DFT results

Cd6ZnSe7 [R3m] / PBEsol / lowest optical phonon at the zone centre (negative if imaginary) 19.15 cm⁻¹ / mean lattice thermal conductivity at 300 K 4.811 W/(m K) / lattice thermal conductivity across the c axis at 300 K 4.714 W/(m K) / lattice thermal conductivity along the c axis at 300 K 5.003 W/(m K) / mean lattice thermal conductivity at 300 K with a single isotope of each element 4.914 W/(m K)
In2BSb3 [P3m1] / r2SCAN / lowest optical phonon at the zone centre (negative if imaginary) 25.07 cm⁻¹
Pd4Ni [Immm], on the lattice of Rh4Ni / MACE-MPA-0 (machine-learned potential) / lowest optical phonon at the zone centre (negative if imaginary) 79.29 cm⁻¹
Fr2BaCl4 [I4/mmm], on the lattice of Fr2PbCl4 / PET-MAD-S 1.6 (machine-learned potential) / lowest optical phonon at the zone centre (negative if imaginary) -49.83 cm⁻¹
NaBe4As3 [R-3m] / PET-OMat-S (machine-learned potential) / lowest optical phonon at the zone centre (negative if imaginary) 75.46 cm⁻¹ / mean lattice thermal conductivity at 300 K 4.039 W/(m K) / lattice thermal conductivity across the c axis at 300 K 5.296 W/(m K) / lattice thermal conductivity along the c axis at 300 K 1.526 W/(m K) / mean lattice thermal conductivity at 300 K with a single isotope of each element 4.039 W/(m K)
SrMgGa4 [P-6m2] / HISS / lowest optical phonon at the zone centre (negative if imaginary) 84.82 cm⁻¹
Pd2Tl3 [P-3m1] / optB88-vdW / lowest optical phonon at the zone centre (negative if imaginary) 56.64 cm⁻¹
NiAs-type IrSn, at 3 GPa / PBEsol / lowest optical phonon at the zone centre (negative if imaginary) 109.5 cm⁻¹
CoPt2Pd2 [I4mm], at the lattice parameters of CoPt2Ni2 / SevenNet-l3i5 (machine-learned potential) / lowest optical phonon at the zone centre (negative if imaginary) 87.50 cm⁻¹
Ga3Al3TeSe2S3 [P31m], biaxially strained by +2% in the (0001) plane / HSE06+D3(BJ) / lowest optical phonon at the zone centre (negative if imaginary) 68.52 cm⁻¹
Cr2PtAu5 [I4/mmm] / r2SCAN / lowest optical phonon at the zone centre (negative if imaginary) 62.28 cm⁻¹
AgCu4Sn [F-43m] / r2SCAN / lowest optical phonon at the zone centre (negative if imaginary) 71.06 cm⁻¹
Cd2SiS4 [I-42m], +2% uniaxial strain parallel to [100] / PBEsol / lowest optical phonon at the zone centre (negative if imaginary) 62.77 cm⁻¹ / mean electronic relative permittivity 5.496 / long-wavelength refractive index (mean over directions) 2.344
FeNiP [P-62m] / PBEsol / lowest optical phonon at the zone centre (negative if imaginary) 117.8 cm⁻¹
CrSi2-type TaGe2, at 10 GPa / HSE06 / lowest optical phonon at the zone centre (negative if imaginary) 82.40 cm⁻¹
Y3PtGa3Si2 [P-62m] / HSE06 / lowest optical phonon at the zone centre (negative if imaginary) 95.44 cm⁻¹
Mo8Pd [I4/mmm] / PBEsol / lowest optical phonon at the zone centre (negative if imaginary) 80.42 cm⁻¹
ordered Ir2Ge0.5Si0.5 [P4mm] / PBEsol / lowest optical phonon at the zone centre (negative if imaginary) -45.82 cm⁻¹
Y2Sc3N5 [C2/m] / PBEsol / lowest optical phonon at the zone centre (negative if imaginary) 129.4 cm⁻¹
NiAg5 [Cmmm], biaxially strained by +0.75% in the (001) plane / r2SCAN / lowest optical phonon at the zone centre (negative if imaginary) 88.17 cm⁻¹
Sr3ZnN [Pm-3m] / SevenNet-0 (machine-learned potential) / lowest optical phonon at the zone centre (negative if imaginary) 54.54 cm⁻¹
InGa4Sb5 [Imm2] / PBEsol / lowest optical phonon at the zone centre (negative if imaginary) 38.55 cm⁻¹ / mean lattice thermal conductivity at 300 K 12.75 W/(m K) / mean lattice thermal conductivity at 300 K with a single isotope of each element 12.87 W/(m K); vs experiment: Ga0.8In0.2Sb (alloy, F-43m): thermal conductivity = 0.068 W/(cm K), or 6.8 W/(m K) (polycrystal, 300 K)
HfZr2GeO8 [P2/m] / PBEsol / lowest optical phonon at the zone centre (negative if imaginary) 93.01 cm⁻¹
TaNi5 [Cmmm] / PBEsol / lowest optical phonon at the zone centre (negative if imaginary) 151.6 cm⁻¹